According to DFT-r2SCAN, anatase TiO2 (I41/amd) doped with Cl on 1.56% of the O sites (9.1×10²⁰ cm⁻³) (periodic array of neutral dopants, at the undoped r2SCAN lattice, site symmetry m) (remark: not checked against measurements; another form is close in energy, and other methods may prefer it) has an interatomic distance from Cl averaged over its first nearest neighbors (1NN) of 2.372 Å, a minimum nearest-neighbour distance of Cl of 2.311 Å, a longest bond length around Cl of 2.494 Å, a displacement Δr of Cl relative to the host lattice site of 0.73 Å, an average first-nearest-neighbor (1NN) distance at the host site prior to substitution of 1.951 Å and a mean Δa/a_0 (free cell) of 0.260 %.